Simulation summary

Experiment gives Al0.8Ga0.2Sb (alloy, F-43m) a band gap of 1.49 eV (300 K, cast ingot, p-type 8.6e17 to 2.8e18 cm-3, optical).
Task: estimate the HSE06 hybrid DFT result for Al4GaSb5 (I-4m2).
Answer: calculated smallest direct gap 1.522 eV